[transition-state theory on rev-vdW-DF2//r2SCAN+rVV10 (no better than guessing on published processes)] uncovered TiN(100) compared with amorphous SiO₂ having an OH density of 4.1 nm⁻², initial uptake of Mo(C6H6)2 after the inhibitor aniline (100 Pa; a full layer wherever it stays), precursor at 10 Pa (remark: this method missed its lab check on sticking probabilities; first steps on ideal surfaces, not a film's selectivity; one patch of a glass that a learned potential made; the limits are for a further step that takes 1 s or no time; the slab has a lower form; this approach missed its lab check on selectivity; uptake on SiO2 may be too low; uptake on TiN(100) is rough): lower limit of log10 of the uptake rate on TiN(100) over that on SiO₂ at 150 °C = -44.8, lower limit of log10 of the uptake rate on TiN(100) over that on SiO₂ at 250 °C = -36.2, lower limit of log10 of the uptake rate on TiN(100) over that on SiO₂ at 350 °C = -30.3, upper limit of lg(R_TiN(100)/R_SiO₂) at T = 150 °C = -41.4, upper limit of lg(R_TiN(100)/R_SiO₂) at T = 250 °C = -30.8, upper limit of lg(R_TiN(100)/R_SiO₂) at T = 350 °C = -23.6